Calculated properties

| crystal | space group | case | functional | mean distance from Sc to its 16 nearest neighbours [Å] |
|---|---|---|---|---|
| GdScCu4 | Pmma | superlattice, 1/1 stacking | DFT (PBEsol) | 3.033 |